First-principles data

Tm₂CrS₄ [Pca2₁, no. 29] was studied in r²SCAN, where its electron effective mass along [010] equals 0.33 m_e, its electron effective mass along [100] equals 1.1 m_e and its m_e* along c equals 1.2 m_e. Rb2BiInTe4 [I-42m] was studied in r2SCAN+rVV10, where its in-plane (ab) electron effective mass equals 0.84 m_e and its m_e* along c equals 0.23 m_e. Na₃Sc₂RuO₆ [C2/m, no. 12] was studied in r²SCAN, where its m_e* at 4° from [101] equals 9.5 m_e, its electron effective mass along [010] equals 27 m_e and its m_e* at 7° from [101̄] equals 34 m_e. Within r²SCAN, K₃Tl₂InO₆ [C2/m, no. 12] is found to have an electron effective mass along [100] of 0.31 m_e, an electron effective mass along [010] of 0.31 m_e and an electron effective mass perpendicular to the ab plane of 0.43 m_e. C₁₂H₈Br₂N₂O₂Ru [Pc, no. 7] was studied in r2SCAN+rVV10, where its electron effective mass along [010] equals 2.2 m_e. Within r2SCAN+rVV10, Ba₂InSbS₅ [Cmc2₁, no. 36] is found to have an electron effective mass along [100] of 0.22 m_e, a m_e* along c of 0.79 m_e and an electron effective mass along [010] of 1.4 m_e. CsTmS₂ [P6₃/mmc, no. 194] was studied in r2SCAN+rVV10, where its in-plane (ab) electron effective mass equals 0.45 m_e and its m_e* along c equals 0.53 m_e. Within r²SCAN, BaRhPuO₆ [P3̄1c, no. 163] is found to have an in-plane (ab) electron effective mass of 4.6 m_e. Within r²SCAN, Pb5V3O12F [P63/m] is found to have an in-plane (ab) electron effective mass of 4.3 m_e and a m_e* along c of 3.3 m_e. Sn₃Se₂S₂ [C2/m, no. 12] was studied in r2SCAN+rVV10, where its electron effective mass along [010] equals 0.25 m_e, its effective mass of electrons at an angle of 15° to the normal of the (100) plane equals 0.33 m_e and its m_e* at 15° from c equals 2.1 m_e. Within r2SCAN+rVV10, C₁₃H₁₀CuN₂O₄ [P2₁, no. 4] is found to have an electron effective mass along [100] of 4.1 m_e and an electron effective mass along [010] of 35 m_e. C₂₂H₃₄O₄ [P1̄, no. 2] was studied in r2SCAN+rVV10, where its m_e* at 26° from [11̄1] equals 3.8 m_e, its electron effective mass at 7° from the b axis equals 6.4 m_e and its m_e* at 17° from [101̄] equals 19 m_e. Ba₃WN₄ [Pnma, no. 62] was studied in r²SCAN, where its electron effective mass along [100] equals 1.0 m_e, its m_e* along c equals 1.4 m_e and its electron effective mass along [010] equals 4.1 m_e. Within r²SCAN, Na₂ScNpS₄ [P2/m, no. 10] is found to have an electron effective mass along [010] of 0.36 m_e, an electron mass 4° off the a-axis of 0.63 m_e and an electron mass 4° off the ab-plane normal of 1.2 m_e. La₂OTe₂ [Ibam, no. 72] was studied in r2SCAN+rVV10, where its m_e* along c equals 0.28 m_e, its electron effective mass along [010] equals 0.37 m_e and its electron effective mass along [100] equals 0.73 m_e. Within r2SCAN+rVV10, C14H14N4O3S [P21] is found to have an electron effective mass along [010] of 1.5 m_e and an electron effective mass along [100] of 2.8 m_e. Within r2SCAN+rVV10, Pd(NH₃)₄Cl₂·4NH₃ [P2₁/c, no. 14] is found to have an electron mass 7° off the ab-plane normal of 3.5 m_e, an electron mass 7° off the a-axis of 21 m_e and an electron effective mass along [010] of 48 m_e. Within r2SCAN+rVV10, NaAuUTe₃ [Cmcm, no. 63] is found to have a m_e* along c of 1.4 m_e, an electron effective mass along [100] of 1.7 m_e and an electron effective mass along [010] of 5.1 m_e. Within r2SCAN+rVV10, C₄H₇N₃O₄S [P2₁/c, no. 14] is found to have an electron effective mass along [010] of 3.1 m_e and an electron effective mass along [100] of 5.8 m_e. KLiAg₂I₄ [I222, no. 23] was studied in r2SCAN+rVV10, where its electron effective mass along [100] equals 0.31 m_e, its electron effective mass along [010] equals 0.38 m_e and its m_e* along c equals 0.85 m_e. Within r2SCAN+U, Na₅Co₂O₅ [C2/c, no. 15] is found to have an electron effective mass along [100] of 14 m_e and an electron effective mass along [010] of 22 m_e. Within r2SCAN+U+rVV10, VBrCl [P3m1] is found to have an in-plane (ab) electron effective mass of 3.6 m_e and a m_e* along c of 8.7 m_e. Ge₃AsP₂ [C2/m, no. 12] was studied in r2SCAN+rVV10, where its electron mass 18° off the ab-plane normal equals 0.26 m_e, its electron effective mass along [010] equals 0.40 m_e and its electron mass 18° off the a-axis equals 0.87 m_e. Within r²SCAN, Cu2FeSiS4 [Pmn21] is found to have an electron effective mass along [100] of 18 m_e, a m_e* along c of 20 m_e and an electron effective mass along [010] of 36 m_e.